- Cu at the bcc Mo Σ13 (510)[001] symmetric tilt boundary, substituted for the most compressed Mo atom, one solute atom per 0.76 nm² of grain boundary: r2SCAN (remark: this method missed its lab check) segregation energy from a substitutional site in bulk Mo (negative if bound) -0.43 eV
- manganese at the coincidence-lattice interface of molybdenum (110) with the tantalum-terminated (0001) face of WC-type TaN, substituting on the most compressed Mo site, one solute atom per 1.05 nm², matched at 15:14 surface cells, rotated by 0.4°, TaN strained by 1.4% and -0.7%: r2SCAN (remark: not checked against measurements; an idealized interface, with no sites tried inside the TaN) segregation energy from a substitutional site in bulk Mo (negative if bound) 0.19 eV
- Co at the coincidence interface of Mo(110) with O-terminated α-quartz SiO2(0001), substituting on the most open Mo site, one solute atom per 1.19 nm², matched at 17:6 surface cells, rotated by 4.7°, SiO2 strained by -0.9% and -4.3%: r2SCAN (remark: not checked against measurements; an idealized interface, with no sites tried inside the SiO2; the partner has distorted) segregation energy from a substitutional site in bulk Mo (negative if bound) 0.13 eV
- nickel at the coincidence-lattice interface between the (001) faces of Mo and TiN, substituting on the most compressed Mo site, one solute atom per 0.79 nm², matched at 8:9 surface cells, rotated by 45°, TiN strained by -0.7% and -0.7%: r2SCAN (remark: not checked against measurements; an idealized interface, with no sites tried inside the TiN) segregation energy from a substitutional site in bulk Mo (negative if bound) -1.25 eV
- Cu segregant at the coincidence interface between Mo(110) and β-Si3N4(0001), solute replacing Mo, d = 1.2 Å from the interface plane, solute density 1/1.05 nm⁻², coincidence cell 15:2, twist 19.5°, ε(Si3N4) = 3.6%, 1.5%: r2SCAN (remark: not checked against measurements; an idealized interface, with no sites tried inside the Si3N4) segregation energy from a substitutional site in bulk Mo (negative if bound) -1.29 eV
- Al at the Mo(110)/Ru(0001) coincidence interface, substituting on the most open Mo site, one solute atom per 1.05 nm², matched at 15:16 surface cells, rotated by 24.7°, Ru strained by 3% and 0.9%: r2SCAN (remark: not checked against measurements; an idealized interface, with no sites tried inside the Ru) segregation energy from a substitutional site in bulk Mo (negative if bound) -0.19 eV
- Ti at the coincidence interface of Mo(110) with bcc Ta(110), one solute atom per 0.63 nm², matched at 9:8 surface cells, rotated by 19.5°, Ta strained by 1.1% and 1.1%: r2SCAN (remark: not checked against measurements; an idealized interface, with no sites tried inside the Ta; an atom of the conductor has entered the other material) segregation energy from a substitutional site in bulk Mo (negative if bound) (most stable site) 0.13 eV